{"formula": "gaseous Rh(MeCp)2⁻", "case": "triplet, anion of: bis(methylcyclopentadienyl)rhodium", "xc": "r2SCAN-D4//ωB97X-D3(BJ)", "remark": "a ground state's spin is unsure", "electronic energy of the singlet relative to the triplet [eV]": 0.02}
{"formula": "HfO4Zr", "sg": "P21", "case": "substitutional Si on the O site (Si_O), ordered alloy structure, 2a position with a local environment of 2 Zr, 1 Hf and 1 O, site–neighbour distances averaging 2.21 Å", "xc": "DD-RSH-CAM", "remark": "a charge may not be stable", "transition level above valence band (+2/+1) [eV]": 4.64, "transition level below conduction band (+2/+1) [eV]": 2.10, "transition level above valence band (+1/0) [eV]": 4.72, "transition level below conduction band (+1/0) [eV]": 2.02}
{"formula": "amorphous InGaZnO4 (a-InGaZnO4)", "case": "H atom (neighbours Zn at 1.65 Å (which has 3 O), In at 2.16 Å (5 O), In at 2.43 Å (5 O); nearest O at 2.62 and 2.67 Å) at an O vacancy holding two H (charge +2; as one H on metal and a hydroxyl; the missing O was bonded to 3 In and 1 Zn; nearest metals Zn at 1.7 Å, In at 2.2 Å, In at 2.3 Å, In at 2.5 Å and Zn at 3.0 Å)", "xc": "r²SCAN", "remark": "such values missed their lab check, which had only other elements; a learned potential made the glass", "quadrupole coupling C_Q of ²H [MHz]": 0.049, "field-gradient asymmetry η": 0.24}
{"formula": "gas-phase reaction Mo(N(CH3)2)4 → Mo(N(CH3)2)3(CH3N) + CH3", "xc": "a collision-limit estimate on r2SCAN-D4//PBE0-D3(BJ) with Lindemann falloff", "remark": "not checked against measurements", "log10 of an upper bound on the rate constant in s⁻¹ (300 °C, in 100 Pa of N2)": 6.6}
{"formula": "aqueous species C6H6O3", "case": "singlet, protonated at phenolic O; ligand, in any protonation state: maltolate", "xc": "B3LYP-D4/C-PCM with 12 explicit outer waters", "mean number of hydrogen bonds donated to the outer waters": 1, "mean number of hydrogen bonds accepted from the outer waters": 3.3}
{"formula": "amorphous Al2O3 surface at a coverage of 7.2 OH per nm²", "case": "Mo atom (bonded to O and 4 Cl, and to O of the surface) of intact adsorbed MoOCl4, surface concentration Γ = 0.90 nm⁻²", "xc": "r2SCAN ΔSCF on r2SCAN+rVV10 geometries", "remark": "its lab check passed, but had no case like this; one small patch, and a learned potential made the glass; the surface is metastable, as it has a lower form; its calibration, in a metal, may not carry over; less sure, as electrons probably drifted into a level that the hole pulls down; less sure for a transition metal in a compound", "core-level Mo 3d5/2 binding energy (from the vacuum level of the adsorbate-free surface, calibrated to one measured line) [eV]": 238.28}
{"formula": "H2S adsorbed on Cl-terminated Si(111), with one Cl on each top Si atom", "case": "undissociated, 0.87 molecules/nm²", "xc": "r2SCAN+rVV10", "remark": "not checked against measurements", "adsorption energy (negative if bound) [eV]": -0.15}
{"formula": "gaseous TiF4(thf)", "case": "name: tetrafluoro(tetrahydrofuran)titanium", "xc": "r2SCAN-D4//ωB97X-D3(BJ)", "remark": "not checked against measurements", "vertical ionization energy [eV]": 10.71, "adiabatic ionization energy (the cation is in loosely held pieces) [eV]": 9.44, "vertical electron affinity [eV]": 0.26, "adiabatic electron affinity [eV]": 0.69, "anion vertical detachment energy [eV]": 1.58}
{"formula": "the gas-phase dissociative electron attachment e⁻ + C2H2 → C2H + H⁻", "case": "parent molecule: acetylene", "xc": "ωB97M-V//ωB97X-D3(BJ)", "remark": "not checked against measurements", "thermochemical threshold energy at 0 K [eV]": 5.06}
{"formula": "Cu_6 cluster on α-cristobalite SiO2(101) functionalized with F at 4.9 per nm²", "case": "prior to any reaction with the substrate", "xc": "rev-vdW-DF2", "remark": "the same calculation in r2SCAN+rVV10 missed its lab check", "energy of the heaped or upright form less the flat-lying form [eV]": 0.13}
{"formula": "one Sc atom on free-standing monolayer GaS with one S vacancy in the upper face", "xc": "r2SCAN+rVV10", "remark": "not checked against measurements; leaving the opening costs more", "barrier to pass through the sheet from its deepest site [eV]": 2.67}
{"formula": "AlN(10-10) passivated with one NH2 group on every outermost Al and one H atom on every outermost N", "case": "band of the bend of NH bonded to three Al (the lower in wavenumber of 2 such; one mode per cell) at the reacting site after the step N-H* + MoO2Cl2 → N-MoO2Cl* + HCl, 0.9 nm² surface cell", "xc": "GGA-PBEsol", "remark": "the product may have lower forms", "harmonic wavenumber [cm-1]": 969}
{"formula": "zircon-type HfO4Si", "case": "oxygen divacancy (V_O–V_O), charge -3, spin 1/2, about C1 symmetry, nucleus: Hf with 6 O at 2.11 to 2.68 Å and 1 Hf at 3.06 Å, 3.06 Å from the atom with the most spin", "xc": "HSE", "remark": "hardly checked against measurements for such a metal; the orbital term is left out, and may be large; the isotropic part lacks core polarization", "isotropic ¹⁷⁷Hf hyperfine coupling a [MHz]": 99.8, "axial ¹⁷⁷Hf hyperfine coupling b (A∥ = a + 2b) [MHz]": 8.35}
{"formula": "CH3 adsorbed on Si-terminated tetragonal WSi2(112)", "xc": "detailed balance with unit sticking on r2SCAN+rVV10//rev-vdW-DF2", "remark": "the same calculation in rev-vdW-DF2 missed its lab check on binding energies", "log10 of the desorption rate constant in s⁻¹ (200 °C)": -13.0, "log10 of the desorption rate constant in s⁻¹ (300 °C)": -8.0, "log10 of the desorption rate constant in s⁻¹ (400 °C)": -4.4}
{"formula": "the gas-phase dissociation ZnMe(CH2Ph) → ZnMe + CH2Ph", "xc": "r2SCAN-D4//ωB97X-D3(BJ)", "remark": "not checked against measurements", "bond dissociation energy at 0 K [eV]": 2.38}
{"formula": "an N dangling bond (backed by three Al) near the interface of Al2O3 on Al0.25Ga0.75N(0001)", "case": "1.1 Å into the Al0.25Ga0.75N from interface 2, the N face, (000-1), of Al0.25Ga0.75N against Al2O3, total charge 0, reaction: N• + H2 → N-H + H", "xc": "HISS", "remark": "one path at one site in one model; the H2 is bound to the site; the released atom ends up bonded, not free; a doubtful saddle; no saddle lies above both ends; not checked against measurements", "reverse barrier [eV]": 0.75}
{"formula": "gaseous C4H2", "case": "name: butadiyne", "xc": "ωB97M-V//ωB97X-D3(BJ)", "change in the cation's energy on relaxing from the neutral's geometry [eV]": -0.13}
{"formula": "Ti2N", "sg": "P42/mnm", "case": "dissolved Mn, rich limits set by the pure elements or spontaneous vacancies, ignoring other compounds", "xc": "optB86b-vdW on r2SCAN geometries", "remark": "the same calculation in r2SCAN missed its lab check", "equilibrium activation energy of diffusion by Ti vacancies, from its most stable site (Ti-rich) [eV]": 5.83, "equilibrium activation energy of diffusion by Ti vacancies, from its most stable site (N-rich) [eV]": 3.66}
{"formula": "gas-phase reaction TaBr5 + NH3 → TaBr4(NH2) + HBr", "xc": "transition-state theory on r2SCAN-D4//PBE0-D3(BJ)", "remark": "not checked against measurements; the barrier from the reactants' complex may be much higher", "log10 of the rate per molecule in s⁻¹ under 100 Pa of the co-reactant (200 °C)": -0.3, "log10 of the rate per molecule in s⁻¹ under 100 Pa of the co-reactant (300 °C)": 0.2, "log10 of the rate per molecule in s⁻¹ under 100 Pa of the co-reactant (400 °C)": 0.5}
{"formula": "gaseous Pt(OH)2", "case": "name: dihydroxoplatinum", "xc": "r2SCAN-D4//ωB97X-D3(BJ)", "remark": "the singlet is spin-contaminated, so the true gap may differ much; a ground state's spin is unsure", "electronic energy of the singlet relative to the triplet [eV]": 0.01}
{"formula": "the reaction N2* → 2 N* on Si-terminated ZrSi2(021) (axes c < a < b)", "xc": "optB88-vdW//rev-vdW-DF2", "remark": "the same calculation in rev-vdW-DF2 missed its lab check", "activation barrier from the adsorbed reactant [eV]": 0.93, "energy of the transition state relative to the gas-phase reactant [eV]": 0.55}
{"formula": "reaction Al(C2H5)3Cl* + Ti(CH3)Cl2* → Al(C2H5)2Cl* + Ti(C2H5)(CH3)Cl2* on the Al-terminated Al3Ti(110) surface", "xc": "rev-vdW-DF2", "remark": "this method missed its lab check; the saddle is only one stage's, and another may be higher; the barrier may be too low, as DFT didn't follow the whole path; DFT didn't follow the whole path", "activation barrier from the separately adsorbed reactants [eV]": 0.44}
{"formula": "Cl atom transfer from adsorbed SiCl2F2 to the Si-terminated TaSi2(10-12) surface, leaving SiClF2*", "xc": "harmonic transition-state theory on rev-vdW-DF2", "remark": "this method missed its lab check on barriers", "log10 of the forward rate constant in s⁻¹ (200 °C)": 5.4, "log10 of the forward rate constant in s⁻¹ (300 °C)": 6.5, "log10 of the forward rate constant in s⁻¹ (400 °C)": 7.4, "log10 of the backward rate constant in s⁻¹ (300 °C, per site at unit coverages)": -1.3, "log10 of the reaction probability per collision from the gas (300 °C)": -7.0}
{"formula": "a 5-atom Ir cluster on bare IrO2(110)", "case": "lowest heaped or upright form", "xc": "r2SCAN+rVV10", "remark": "the thin slab distorts", "shortest Ir-Ir distance within the cluster [Å]": 2.43, "shortest distance to a surface O atom [Å]": 1.99, "net Bader charge on the cluster [e]": 1.58, "net Hirshfeld spin moment on the cluster [μB]": 1.9, "adhesion energy against the free cluster frozen in this shape (positive if bound) [eV]": 12.87}